Simulation summary

According to GGA-PBEsol, the band of the bend of OH bonded to Si and Zr (one mode per cell) at the reacting site after the step Zr-O-H* + HfCl4 → Zr-O-HfCl3* + HCl (earlier: ZrCl4 binds at O-H and loses Cl as HCl, then H2O replaces the grafted group's Cl with OH, releasing HCl (three times)) on SiO₂(101) (α-cristobalite, 4.9 single silanols/nm²) (1.6 nm² cell) (remark: not checked against measurements; the product may have lower forms) has an out-of-plane IR intensity per cell of 230 km/mol.